First-principles data

GaIn₃Sc₄Sr₄ (I4mm), under uniaxial strain of +2% in the [110] direction, other dimensions fixed; PET-OMat-S (machine-learned potential); energy relative to the unstrained cell 2.805 meV/atom; uniaxial stress, positive in tension 1.361 GPa
AgAuSc (I4mm), uniaxially strained by +2% along [110]; OFR2; volume 18.2 Å³/atom
Ni₅TiSb (P4/mmm), using the TiPd₅Sb cell parameters; PBEsol; resistivity from phonons at 300 K (in the basal plane) 77.26 μΩ cm; resistivity from phonons at 300 K (along c) 108.4 μΩ cm; electron-phonon coupling constant λ 0.338; electrons' mean free path at 300 K 3.576 nm
InYS₂ (R3m); PBEsol (remark: without LO-TO splitting); highest zone-center phonon 265 cm-1
TaCsAs₂ (I4̄2d); rSCAN; volume 38.3 Å³/atom
AgTiHf (P4/nmm); r²SCAN; density 9.914 g/cm³; mean distance to the nearest neighbour 2.840 Å; lattice constant a 3.473 Å; lattice constant c 9.281 Å; mean distance from the Ti site to its 14 nearest neighbours 3.074 Å
Sc2TiAuC (P4/mmm), at 4 GPa; r²SCAN (remark: without LO-TO splitting); highest zone-center phonon 543 cm-1
K2MgCdBi2 (P-4m2); PBEsol; shear modulus (Hill average) 12.21 GPa; Young's modulus (Hill average) 30.78 GPa; elastic constant C11 48.42 GPa; elastic constant C12 9.51 GPa; elastic constant C13 12.24 GPa; elastic constant C33 31.11 GPa